{"compound": "8H-SiC", "space_group": "P63mc", "system": "Nb on Si's site", "method": "the study of a defect in HSE06 (with r2SCAN's lattice and size correction)", "defect's deepest level by HSE06, from the nearer band edge [eV]": 0.50, "Nb's donor level below the conduction-band bottom, by HSE06 [eV]": 0.50}